First-principles data

* ClCsO₃ in R3m: PBE0@PBE calculated band gap 7.86 eV
* BrClCo, freestanding sheet: r²SCAN max. atomic spin moment ms 2.600 μ_B
* N₃Na₃W in Cc: PBE0@PBE calculated band gap 3.51 eV
* SeSn₂Te₃ in Pm: r2SCAN+rVV10 (remark: doubtful) DOS within ~0.2 eV of EF 0.110 states/eV per atom
* N₂NbV in P321: MACE-MPA-0 (machine-learned potential) elastic constant C44 71.17 GPa
* Si5C7 in Amm2, at 0.5 GPa: r2SCAN+rVV10 volume per atom 13.1 Å³ per atom
* Ga₂MoSc in Pmm2, +2% biaxial strain in the (001) plane, other dimensions held: PBEsol average nearest-neighbour interatomic distance 2.800 Å, shortest Ga–neighbor distance in the first coordination shell 2.756 Å, distance from gallium to the furthest atom in its first coordination sphere 3.196 Å
* LaYO3 in P3m1, +2% uniaxial strain along [0001], other dimensions held: PBEsol calculated direct band gap 3.960 eV